DFT results

LDA+U predicts that Ge₂MgO₆Zn [No. 15] (remark: doubtful: it includes the strain energy of another functional's geometry) has an E_mix (ref. MgGeO₃ and ZnGeO₃, both C2/c) of 1.644 meV atom⁻¹.